First-principles data

According to PBEsol, a 2D sheet of HfPtS$_{2}$Se$_{2}$ (Pm, No. 6) (N = 2 layers) (remark: doubtful) has an EA of 5.6 eV.
According to HSE03, a film, in (001) orientation, of caesium iodide (CsI) (approximately 8 Å thick, with K on the outermost Cs sites) has an EA of 1.8 eV.
At the r2SCAN level, the (11-20) surface of KO3Br (R3m) (14.8 Å film) shows an EA of 2.2 eV.
According to HSE06, the (010) facet of titanium(IV) oxide (TiO$_{2}$) (Pnma, No. 62) (5.7-Å-thick slab) has an EA of 3.9 eV. Experimentally, TiO2 (phase not stated) has an electron affinity of 4.1 eV.
At the PBE+D3 level, a sheet of Al2SeS (R3m) (1 layer) (remark: doubtful) shows an EA of 4.1 eV.
At the LDA level, Pb$_{6}$S$_{3}$SeTe$_{2}$(110) (P2/m, No. 10) (11.5-Å-thick slab) shows an EA of 4.3 eV.
At the PBE level, Pb$_{4}$SnSeTe$_{4}$(100) (Imm2, No. 44) (9.1-Å-thick slab) shows an EA of 3.8 eV.
According to PBE, ilmenite magnesium titanium trioxide(11$\bar{2}$0) (10.2-Å-thick slab) has an EA of 3.9 eV.
According to PBE+D3(BJ), a 2D sheet of BiSb$_{5}$Te$_{9}$ (Cm, No. 8) (N = 2 layers) has an EA of 4.3 eV.
According to PBE, the (110) facet of lanthanum(III) hydride (LaH$_{3}$) (Fm$\bar{3}$m, No. 225) (7.8-Å-thick slab) has an EA of 2.0 eV.
At the rev-vdW-DF2 level, a 2D sheet of ordered W$_{0.5}$Mo$_{0.5}$O$_{3}$ (Pmn2$_{1}$, No. 31) (thickness 1 layer) (remark: doubtful) shows an EA of 7.8 eV.
According to LDA, the (0001) surface of α-quartz SiO2 (P3221) (5.5 Å film) has an EA of 4.9 eV. Experiment gives SiO2 (amorphous) an electron affinity of 0.9 eV (300 K, approximate).
According to HSE06@PBE, the (0001) facet of yttrium sesquioxide (Y$_{2}$O$_{3}$) (R$\bar{3}$c, No. 167) (10.0-Å-thick slab) has an EA of 1.0 eV. Experimentally, Y2O3 (Ia-3) has an electron affinity of 1.84 eV.
According to HSE06, ordered Ge$_{0.75}$Si$_{0.25}$(11$\bar{2}$0) (P3m1, No. 156) (H-terminated 10.0 Å slab) has an EA of 3.2 eV.
At the PBEsol level, HfZrTi$_{2}$O$_{8}$(100) (I$\bar{4}$m2, No. 119) (10.2-Å-thick slab) shows an EA of 4.1 eV.
At the PBEsol level, beta-trisilicon tetranitride(0001) (4.4-Å-thick slab) shows an EA of 4.6 eV. Experimentally, Si3N4 (amorphous) has an electron affinity of 2.1 eV.
At the PBEsol level, ordered Zr$_{0.5}$Ti$_{0.5}$S$_{2}$(010) (P2$_{1}$/m, No. 11) (7.5-Å-thick slab) shows an EA of 5.3 eV.
At the PBE+D3(BJ) level, a sheet of Bi2Te2Se (R-3m) (3 layers) shows an EA of 4.6 eV.
At the vdW-DF level, the (010) facet of ditantalum pentoxide (Ta$_{2}$O$_{5}$) (Pmmn, No. 59) (6.5-Å-thick slab) shows an EA of 3.5 eV. Measurements on Ta2O5 (phase not stated) find an electron affinity of 3.2 eV.
According to PBE, PbSn$_{4}$Se$_{5}$(100) (I4/mmm, No. 139) (8.6-Å-thick slab) has an EA of 3.7 eV.
At the PBEsol level, Sc$_{2}$GaN$_{3}$(010) (Immm, No. 71) (4.5-Å-thick slab) shows an EA of 2.7 eV.
According to PBE, ordered Ga$_{0.5}$Al$_{0.5}$N(100) (Pmn2$_{1}$, No. 31) (4.8-Å-thick slab) has an EA of 3.9 eV.
According to SCAN, the (010) surface of Al2GeSiO7 (Cm) (11.8 Å film) has an EA of 3.8 eV.
At the r2SCAN level, H$_{2}$Cd$_{2}$O$_{2}$BrCl(11$\bar{2}$0) (P3m1, No. 156) (7.4-Å-thick slab) shows an EA of 3.9 eV.